formula	symmetry	functional	result
Bi(SO3)F	P2_1/m, no. 11	r²SCAN	m_h* normal to the bc plane 1.1 m_e; hole eff. mass (c direction) 3.5 m_e; hole effective mass along [010] 4.3 m_e
Rb2NbSCl5	I4mm, no. 107	r2SCAN+rVV10	hole effective mass m_h* in the (001) plane 3.3 m_e; hole eff. mass (c direction) 1.1 m_e